Computed values

According to revPBE, NiPtPdAu (Cm) (remark: doubtful: it includes the strain energy of another functional's geometry) has a Pt2PdAu–Ni2PdAu mixing energy (Pmm2 endmembers as reference) of -25.48 meV atom⁻¹.